Computed values

crystal & functional & shortest distance to an C atom at the most stable adsorption site [Å] & had at the global-minimum site (zero at the clean surface's outermost atom) [Å] & atoms-in-molecules (AIM) charge at the lowest-energy site [e] & absolute Hirshfeld spin moment of the adatom at its most stable site [Bohr magnetons] \\
\hline
titanium adatom on graphene & r2SCAN+rVV10 & 2.36 & 1.87 & 0.82 & 2.63 \\